First-principles data

- Al3PAs2 in #156: GGA-PBEsol lowest optical phonon at the zone centre (negative if imaginary) 65.14 cm⁻¹, mean electronic relative permittivity 9.107